{"formula": "HfO2", "sg": "Pca21", "case": "Lu on Hf's site, charge 0, spin 1/2, about C1 symmetry, nucleus: O with 2 Hf at 2.03 to 2.14 Å and 1 Lu at 2.43 Å, 2.34 Å from the atom with the most spin", "xc": "r2SCAN on HSE06 geometries", "remark": "a lower, rearranged state exists; the defect's images may have set the spin's place; the electron may be partly the host's own; in a test radical the isotropic part was over 25% off the all-electron value", "isotropic hyperfine interaction with the oxygen-17 nucleus [MHz]": -58.8, "electron–nuclear dipolar coupling constant T for ¹⁷O (A∥ = A_iso + 2T) [MHz]": -62.8}
{"formula": "alpha-quartz SiO2", "sg": "P3221", "case": "Ge on Si's site next to S on O's site, charge -1, spin 1/2, about C1 symmetry, nucleus: O with 2 Si at 1.60 to 1.62 Å, 4.24 Å from the atom with the most spin", "xc": "r2SCAN on HSE06 geometries", "remark": "a lower, rearranged state exists; in a test radical the isotropic part was over 25% off the all-electron value", "isotropic hyperfine interaction with the oxygen-17 nucleus [MHz]": -7.92, "electron–nuclear dipolar coupling constant T for ¹⁷O (A∥ = A_iso + 2T) [MHz]": -1.26}
{"formula": "antiferrodistortive SrTiO3", "case": "Tc_{Ti} center, charge +1, spin 1, about C1 symmetry, nucleus: O with 1 Ti at 1.90 Å, 1 Tc at 2.01 Å and 2 Sr at 2.71 to 2.75 Å, 2.01 Å from the atom with the most spin", "xc": "r2SCAN on HSE06 geometries", "remark": "some of the distortion may be the host's own; in a test radical the isotropic part was over 25% off the all-electron value", "isotropic hyperfine interaction with the oxygen-17 nucleus [MHz]": -2.12, "electron–nuclear dipolar coupling constant T for ¹⁷O (A∥ = A_iso + 2T) [MHz]": 2.12}
{"formula": "hafnon (HfSiO4)", "case": "B_{Si}-F_{O} associate, charge -1, spin 1/2, about Cs symmetry, nucleus: O with 1 Si at 1.65 Å and 2 Hf at 2.10 to 2.11 Å, 2.66 Å from the atom with the most spin", "xc": "DD-PBE0 on HSE06 geometries", "remark": "this charge is never the stable one", "isotropic hyperfine interaction with the oxygen-17 nucleus [MHz]": -65.1, "electron–nuclear dipolar coupling constant T for ¹⁷O (A∥ = A_iso + 2T) [MHz]": -7.28, "¹⁷O quadrupolar coupling constant CQ [MHz]": -2.43, "net spin within the atom's Voronoi cell [electrons]": 0.057}
{"formula": "cubic Y2O3", "case": "O_{i}-O_{i} associate, charge +1, spin 1/2, about C1 symmetry, nucleus: O with 1 O at 1.32 Å and 2 Y at 2.30 to 2.32 Å, part of the defect and with the most spin", "xc": "HSE06", "isotropic hyperfine interaction with the oxygen-17 nucleus [MHz]": -47.8, "electron–nuclear dipolar coupling constant T for ¹⁷O (A∥ = A_iso + 2T) [MHz]": -96.5, "¹⁷O quadrupolar coupling constant CQ [MHz]": 15.1, "ηQ": 0.78, "net spin within the atom's Voronoi cell [electrons]": 0.546, "s-projected spin magnetization within the atom's PAW sphere [electrons]": 0.009}
{"formula": "baddeleyite (ZrO2)", "case": "Nb_{Zr}-Si_{Zr} associate, charge 0, spin 1/2, about C1 symmetry, nucleus: O with 1 Nb at 2.01 Å and 2 Zr at 2.09 to 2.13 Å, 2.01 Å from the atom with the most spin", "xc": "r2SCAN on HSE06 geometries", "remark": "in a test radical the isotropic part was over 25% off the all-electron value", "isotropic hyperfine interaction with the oxygen-17 nucleus [MHz]": -0.58, "electron–nuclear dipolar coupling constant T for ¹⁷O (A∥ = A_iso + 2T) [MHz]": -4.63}
{"formula": "β-Ga2O3", "sg": "C2/m", "case": "Ir_{Ga} center, charge +2, spin 1, on the Ga site with 6 O at a mean 2.00 Å, about Cs symmetry, nucleus: O with 1 Ir at 1.93 Å and 3 Ga at 1.94 to 2.22 Å, 1.93 Å from the atom with the most spin", "xc": "HSE06", "isotropic hyperfine interaction with the oxygen-17 nucleus [MHz]": -3.37, "electron–nuclear dipolar coupling constant T for ¹⁷O (A∥ = A_iso + 2T) [MHz]": 5.06, "¹⁷O quadrupolar coupling constant CQ [MHz]": -4.07, "ηQ": 0.62, "net spin within the atom's Voronoi cell [electrons]": 0.103, "s-projected spin magnetization within the atom's PAW sphere [electrons]": 0.001}
{"formula": "bixbyite In2O3", "sg": "Ia-3", "case": "Cd_{In} center, charge +1, spin 1, on the In site with 6 O at a mean 2.19 Å, about C2 symmetry, nucleus: O with 3 In at 2.16 to 2.19 Å and 1 Cd at 2.25 Å, 2.84 Å from the atom with the most spin, mean of 2 alike", "xc": "HSE06", "remark": "a lower, rearranged state exists", "isotropic hyperfine interaction with the oxygen-17 nucleus [MHz]": -6.00, "electron–nuclear dipolar coupling constant T for ¹⁷O (A∥ = A_iso + 2T) [MHz]": -10.0, "¹⁷O quadrupolar coupling constant CQ [MHz]": -2.32, "ηQ": 0.82, "net spin within the atom's Voronoi cell [electrons]": 0.120, "s-projected spin magnetization within the atom's PAW sphere [electrons]": 0.003}
{"formula": "HfZrO4", "sg": "Pc", "case": "F_{O}-La_{Hf} associate, polar orthorhombic phase, Hf and Zr in alternate (001) planes, charge +1, spin 1/2, on the O site with 1 Hf and 2 Zr at a mean 2.11 Å, about C1 symmetry, nucleus: O with 1 O at 2.07 Å, 1 Hf at 2.10 Å, 1 Zr at 2.11 Å and 1 La at 2.32 Å, with the most spin", "xc": "PBEsol on HSE06 geometries", "remark": "a lower, rearranged state exists", "isotropic hyperfine interaction with the oxygen-17 nucleus [MHz]": -39.1, "electron–nuclear dipolar coupling constant T for ¹⁷O (A∥ = A_iso + 2T) [MHz]": -69.3, "¹⁷O quadrupolar coupling constant CQ [MHz]": -6.71, "net spin within the atom's Voronoi cell [electrons]": 0.433}
{"formula": "theta-Al2O3", "sg": "C2/m", "case": "Si_{Al}-Si_{Al} associate, charge +1, spin 1/2, on the Al site with 4 O at a mean 1.77 Å and the Al site with 4 O at a mean 1.77 Å, about Cs symmetry, nucleus: O with 1 Si at 1.67 Å and 2 Al at 1.92 Å, 1.67 Å from the atom with the most spin, mean of 2 alike", "xc": "PBEsol on HSE06 geometries", "remark": "this charge is never the stable one", "isotropic hyperfine interaction with the oxygen-17 nucleus [MHz]": -73.5, "electron–nuclear dipolar coupling constant T for ¹⁷O (A∥ = A_iso + 2T) [MHz]": -6.91, "net spin within the atom's Voronoi cell [electrons]": 0.057}
{"formula": "wurtzite ZnO", "sg": "P63mc", "case": "Ag_{Zn}-N_{O} associate, charge +1, spin 1/2, about Cs symmetry, nucleus: O with 4 Zn at 1.93 to 2.03 Å, 4.8 Å from the atom with the most spin", "xc": "DD-PBE0 on HSE06 geometries", "remark": "this charge is never the stable one; the ground state is unsure", "isotropic hyperfine interaction with the oxygen-17 nucleus [MHz]": 10.9, "electron–nuclear dipolar coupling constant T for ¹⁷O (A∥ = A_iso + 2T) [MHz]": 4.24, "¹⁷O quadrupolar coupling constant CQ [MHz]": -1.57, "net spin within the atom's Voronoi cell [electrons]": -0.026}
{"formula": "rutile TiO2", "sg": "P42/mnm", "case": "Al on Ti's site next to F on O's site, charge +1, spin 1/2, about C1 symmetry, nucleus: O with 1 Al at 1.94 Å and 2 Ti at 2.16 to 2.17 Å, with the most spin", "xc": "PBEsol on HSE06 geometries", "isotropic hyperfine interaction with the oxygen-17 nucleus [MHz]": -22.5, "electron–nuclear dipolar coupling constant T for ¹⁷O (A∥ = A_iso + 2T) [MHz]": -81.4, "¹⁷O quadrupolar coupling constant CQ [MHz]": -7.42, "net spin within the atom's Voronoi cell [electrons]": 0.562}
{"formula": "MgO", "sg": "Fm-3m", "case": "Re on Mg's site, charge +3, spin 1, about D4h symmetry, nucleus: O with 6 Mg at 2.03 to 2.13 Å, 4.69 Å from the atom with the most spin, mean of 8 alike", "xc": "r2SCAN on HSE06 geometries", "remark": "in a test radical the isotropic part was over 25% off the all-electron value", "isotropic hyperfine interaction with the oxygen-17 nucleus [MHz]": -0.26, "electron–nuclear dipolar coupling constant T for ¹⁷O (A∥ = A_iso + 2T) [MHz]": -0.20}
{"formula": "rutile GeO2", "sg": "P42/mnm", "case": "Ag on Ge's site, charge 0, spin 1/2, about D2h symmetry, nucleus: O with 2 Ge at 1.86 to 1.90 Å and 1 Ag at 1.97 Å, 1.97 Å from the atom with the most spin, mean of 4 alike", "xc": "r2SCAN on HSE06 geometries", "remark": "in a test radical the isotropic part was over 25% off the all-electron value", "isotropic hyperfine interaction with the oxygen-17 nucleus [MHz]": -21.4, "electron–nuclear dipolar coupling constant T for ¹⁷O (A∥ = A_iso + 2T) [MHz]": -7.05}